Simulation summary

According to transition-state theory on rev-vdW-DF2//r2SCAN+rVV10, the reaction Hf(NMe2)4 → C8H23HfN4* + H* (by C-H scission; Hf(NMe2)4 = tetrakis(dimethylamido)hafnium) at a full inhibitor layer of trimethoxy(propyl)silane (bound by Si(nPr)(OMe)3 → SiC6H15O3* + ½ H2; 1.9 per nm²), less one molecule per cell, on Ru(0001) (clean surface) (supercell area 1.57 nm², p$_{gas}$ = 10 Pa) (remark: not checked against measurements; an unconfirmed saddle; assumes that the H is carried off; with estimated vibrations) has a lg(r$_{net}$ / s⁻¹) per site, competing pathways excluded, T = 150 °C of 4.1, a lg(r$_{net}$ / s⁻¹) per site, competing pathways excluded, T = 250 °C of 4.1 and a lg(r$_{net}$ / s⁻¹) per site, competing pathways excluded, T = 350 °C of 3.6. At the transition-state theory on r2SCAN+rVV10 level, the reaction [C4H9S]* + HfCpCl3 → Cl* + [C4H9S]Hf(C5H5)Cl2 (HfCpCl3 = trichloro(cyclopentadienyl)hafnium) at a full inhibitor layer of butanethiol (bound by BuSH → C4H9S* + ½ H2; 6.1 per nm²), less one molecule per cell, on Cu(111) (clean surface) (supercell area 1.48 nm², p$_{gas}$ = 10 Pa) (remark: not checked against measurements; from a constrained structure, not a true saddle; the top may be a constrained point on the way into the layer; with estimated vibrations) shows a lg(r$_{net}$ / s⁻¹) per site, competing pathways excluded, T = 150 °C of -16.7, a lg(r$_{net}$ / s⁻¹) per site, competing pathways excluded, T = 250 °C of -13.7 and a lg(r$_{net}$ / s⁻¹) per site, competing pathways excluded, T = 350 °C of -11.7. According to transition-state theory on rev-vdW-DF2//r2SCAN+rVV10, the reaction MoCl5 → MoCl4* + Cl* at a full inhibitor layer of butyltrihydroxysilane (bound by Si(nBu)(OH)3 → SiC4H11O3* + ½ H2; 5.6 per nm²), less one molecule per cell, on bare TiN(100) (1.78 nm² cell, gas at 10 Pa) (remark: not checked against measurements; a product has no bond to the surface, and might desorb; an unconfirmed saddle; the adsorbed precursor is ionized, so this holds only at about one per cell; the product can fall back, so it assumes a further step that takes 1 s; with estimated vibrations) has a lg(r$_{net}$ / s⁻¹) per site, competing pathways excluded, T = 250 °C of 0.9, a lg(r$_{net}$ / s⁻¹) per site, competing pathways excluded, T = 400 °C of -2.6 and a lg(r$_{net}$ / s⁻¹) per site, competing pathways excluded, T = 550 °C of -4.8. According to transition-state theory on ωB97M-V//r2SCAN+rVV10, the reaction O-H* + Ru(tmm)(CO)3 → O-Ru(CO)3(tmm·H)* (Ru(tmm)(CO)3 = tricarbonyl(trimethylenemethane)ruthenium) at a full inhibitor layer of (3-aminopropyl)triethoxysilane (bound by APTES + H* → SiC7H18NO2* + C2H6O; 1.4 per nm²) on non-crystalline SiO$_{2}$ with 4.1 surface OH groups per square nanometer (supercell area 1.45 nm², p$_{gas}$ = 10 Pa) (remark: not checked against measurements; an unconfirmed saddle; one patch of a glass that a learned potential made; the product can fall back, so it assumes a further step that takes 1 s; the slab has a lower form; with estimated vibrations) has a lg(r$_{net}$ / s⁻¹) per site, competing pathways excluded, T = 150 °C of -16.6, a lg(r$_{net}$ / s⁻¹) per site, competing pathways excluded, T = 250 °C of -15.8 and a lg(r$_{net}$ / s⁻¹) per site, competing pathways excluded, T = 350 °C of -15.5. At the transition-state theory on rev-vdW-DF2//r2SCAN+rVV10 level, the reaction [C8H18O3P]H* + HfCp(NMe2)3 → [C8H18O3P]Hf(C5H5)(NMe2)2* + HNMe2 (HfCp(NMe2)3 = (cyclopentadienyl)tris(dimethylamido)hafnium) at a full inhibitor layer of octylphosphonic acid (bound by OctPO3H2 → PC8H18O3* + ½ H2; 5.4 per nm²) on W(110) (clean surface) (supercell area 1.48 nm², p$_{gas}$ = 10 Pa) (remark: not checked against measurements; from a constrained structure, not a true saddle; the final products' energy is unknown; with estimated vibrations) shows a lg(r$_{net}$ / s⁻¹) per site, competing pathways excluded, T = 150 °C of -120.2, a lg(r$_{net}$ / s⁻¹) per site, competing pathways excluded, T = 250 °C of -98.6 and a lg(r$_{net}$ / s⁻¹) per site, competing pathways excluded, T = 350 °C of -83.9. According to transition-state theory on HSE06-D3(BJ)//r2SCAN+rVV10, the reaction O-H* + MoF6 → O-MoF5* + HF on β-Si$_{3}$N$_{4}$(0001) with surface group densities of 6.0 nm⁻² (OH) and 6.0 nm⁻² (NH) (supercell area 1.50 nm², p$_{gas}$ = 10 Pa) (remark: r2SCAN+rVV10 missed its lab check on sticking probabilities; includes a surface proton's move; the slab has a lower form) has a lg(r$_{net}$ / s⁻¹) per site, competing pathways excluded, T = 150 °C of -6.1, a lg(r$_{net}$ / s⁻¹) per site, competing pathways excluded, T = 250 °C of -4.9, a lg(r$_{net}$ / s⁻¹) per site, competing pathways excluded, T = 350 °C of -4.1 and a lg(r$_{net}$ / s⁻¹) per site, competing pathways excluded, T = 450 °C of -3.5. At the transition-state theory on ωB97M-V//r2SCAN+rVV10 level, the reaction SiH3Cl → SiH3* + Cl* (opening one of the surface's Si-Si bonds) on Si(100)-(2×1), with one Cl on each dimer atom (1.18 nm² cell, gas at 10 Pa) (remark: r2SCAN+rVV10 missed its lab check on sticking probabilities; the product can fall back, so it assumes a further step that takes 1 s; with estimated vibrations) shows a lg(r$_{net}$ / s⁻¹) per site, competing pathways excluded, T = 150 °C of -33.2, a lg(r$_{net}$ / s⁻¹) per site, competing pathways excluded, T = 250 °C of -27.3, a lg(r$_{net}$ / s⁻¹) per site, competing pathways excluded, T = 350 °C of -24.8 and a lg(r$_{net}$ / s⁻¹) per site, competing pathways excluded, T = 450 °C of -23.2. According to transition-state theory on optB88-vdW//r2SCAN+rVV10, the reaction C5H7O2* + H2 → Hacac + H* at a full inhibitor layer of acetylacetone (enol) (bound by Hacac + OH* → C5H7O2* + H2O; 2.8 per nm²) on Cu$_{2}$O(100) with a bridging OH density of 5.6 nm⁻², as a model of the native oxide on Cu (supercell area 1.43 nm², p$_{gas}$ = 10 Pa) (remark: r2SCAN+rVV10 missed its lab check on layers' densities and losses; a higher saddle may lie on the way) has a lg(r$_{net}$ / s⁻¹) per site, competing pathways excluded, T = 150 °C of -9.1, a lg(r$_{net}$ / s⁻¹) per site, competing pathways excluded, T = 250 °C of -6.8, a lg(r$_{net}$ / s⁻¹) per site, competing pathways excluded, T = 350 °C of -5.2 and a lg(r$_{net}$ / s⁻¹) per site, competing pathways excluded, T = 450 °C of -4.1. According to transition-state theory on rev-vdW-DF2//r2SCAN+rVV10, the reaction C3H10NSi* + H2 → C3H11NSi + H* at a full inhibitor layer of hexamethyldisilazane (bound by SiMe3(NHSiMe3) → SiC3H10N* + SiC3H9*; 1.3 per nm²) on Mo(110) (clean surface) (supercell area 1.54 nm², p$_{gas}$ = 10 Pa) (remark: r2SCAN+rVV10 missed its lab check on layers' densities and losses; a barrierless path may exist; a higher saddle may lie on the way) has a lg(r$_{net}$ / s⁻¹) per site, competing pathways excluded, T = 150 °C of -9.8, a lg(r$_{net}$ / s⁻¹) per site, competing pathways excluded, T = 250 °C of -4.6, a lg(r$_{net}$ / s⁻¹) per site, competing pathways excluded, T = 350 °C of -1.5 and a lg(r$_{net}$ / s⁻¹) per site, competing pathways excluded, T = 450 °C of 0.4. According to transition-state theory on rev-vdW-DF2//r2SCAN+rVV10, the reaction O-H* + Hf(MeCp)2Me(OMe) → O-Hf(MeCp)2Me* + MeOH (Hf(MeCp)2Me(OMe) = methoxo(methyl)bis(methylcyclopentadienyl)hafnium) at a full inhibitor layer of butanethiol (bound by BuSH + OH* → C4H9S* + H2O; 3.3 per nm²) on amorphous HfO2 with 6.7 OH per nm² (1.19 nm² cell, gas at 10 Pa) (remark: not checked against measurements; a surface atom is drawn up, over an unknown barrier; an unconfirmed saddle; one patch of a glass that a learned potential made; other bonds change too; the separated products may be too high; with estimated vibrations) has a lg(r$_{net}$ / s⁻¹) per site, competing pathways excluded, T = 150 °C of -16.0, a lg(r$_{net}$ / s⁻¹) per site, competing pathways excluded, T = 250 °C of -13.9 and a lg(r$_{net}$ / s⁻¹) per site, competing pathways excluded, T = 350 °C of -12.4. According to transition-state theory on rev-vdW-DF2//r2SCAN+rVV10, the reaction aniline → NHPh* + H* (by N-H scission) on bare amorphous Al$_{2}$O$_{3}$ surface (supercell area 1.11 nm², p$_{gas}$ = 10 Pa) (remark: this method missed its lab check on sticking probabilities; one patch of a glass that a learned potential made; the product can fall back, so it assumes a further step that takes 1 s) has a lg(r$_{net}$ / s⁻¹) per site, competing pathways excluded, T = 150 °C of 0.2, a lg(r$_{net}$ / s⁻¹) per site, competing pathways excluded, T = 250 °C of 0.1, a lg(r$_{net}$ / s⁻¹) per site, competing pathways excluded, T = 350 °C of -1.4 and a lg(r$_{net}$ / s⁻¹) per site, competing pathways excluded, T = 450 °C of -3.0. At the transition-state theory on ωB97M-V//r2SCAN+rVV10 level, the reaction N-H* + MoO2Cl2 → N-MoOCl2(OH)* on AlN(0001) with 3/4 ML NH$_{2}$ and 1/4 ML NH$_{3}$ on the top-layer Al atoms (supercell area 1.00 nm², p$_{gas}$ = 10 Pa) (remark: r2SCAN+rVV10 missed its lab check on sticking probabilities; a higher saddle may lie on the way; includes a surface proton's move; other bonds change too; the polar slab has an unscreened field; the product can fall back, so it assumes a further step that takes 1 s; with estimated vibrations) shows a lg(r$_{net}$ / s⁻¹) per site, competing pathways excluded, T = 150 °C of -2.0, a lg(r$_{net}$ / s⁻¹) per site, competing pathways excluded, T = 250 °C of -4.5, a lg(r$_{net}$ / s⁻¹) per site, competing pathways excluded, T = 350 °C of -6.2 and a lg(r$_{net}$ / s⁻¹) per site, competing pathways excluded, T = 450 °C of -7.4. According to transition-state theory on optB88-vdW//r2SCAN+rVV10, the reaction MoCl5 → MoCl4* + Cl* at a full inhibitor layer of ethanol (bound by EtOH + OH* → C2H5O* + H2O; 4.1 per nm²), less one molecule per cell, on amorphous TiO2 with 4.1 OH per nm² (1.46 nm² cell, gas at 10 Pa) (remark: not checked against measurements; from a constrained structure, not a true saddle; one patch of a glass that a learned potential made; the constraint may raise the top; the product can fall back, so it assumes a further step that takes 1 s; with estimated vibrations) has a lg(r$_{net}$ / s⁻¹) per site, competing pathways excluded, T = 250 °C of 4.1, a lg(r$_{net}$ / s⁻¹) per site, competing pathways excluded, T = 400 °C of 0.9 and a lg(r$_{net}$ / s⁻¹) per site, competing pathways excluded, T = 550 °C of -1.8. According to transition-state theory on rev-vdW-DF2//r2SCAN+rVV10, the reaction MoCl5 → MoCl4* + Cl* at a full inhibitor layer of butylphosphonic acid (bound by BuPO3H2 → PC4H10O3* + H*; 3.8 per nm²), less one molecule per cell, on bare C54-TiSi2(001) (1.57 nm² cell, gas at 10 Pa) (remark: not checked against measurements; an unconfirmed saddle; other bonds change too; the adsorbed precursor is ionized, so this holds only at about one per cell; the slab has a lower form; with estimated vibrations) has a lg(r$_{net}$ / s⁻¹) per site, competing pathways excluded, T = 250 °C of 4.1, a lg(r$_{net}$ / s⁻¹) per site, competing pathways excluded, T = 400 °C of 4.1 and a lg(r$_{net}$ / s⁻¹) per site, competing pathways excluded, T = 550 °C of 4.0. According to transition-state theory on rev-vdW-DF2//r2SCAN+rVV10, the reaction HfCp2Cl2 → Hf(C5H5)2Cl* + Cl* (HfCp2Cl2 = dichlorobis(cyclopentadienyl)hafnium) on amorphous WO$_{3}$ slab with a surface OH density of 4.1 per nm², modeling the native oxide on tungsten (supercell area 1.46 nm², p$_{gas}$ = 10 Pa) (remark: this method missed its lab check on sticking probabilities; a lower path may exist; one patch of a glass that a learned potential made; the product can fall back, so it assumes a further step that takes 1 s; with estimated vibrations) has a lg(r$_{net}$ / s⁻¹) per site, competing pathways excluded, T = 150 °C of -5.2, a lg(r$_{net}$ / s⁻¹) per site, competing pathways excluded, T = 250 °C of -7.1, a lg(r$_{net}$ / s⁻¹) per site, competing pathways excluded, T = 350 °C of -8.4 and a lg(r$_{net}$ / s⁻¹) per site, competing pathways excluded, T = 450 °C of -9.4.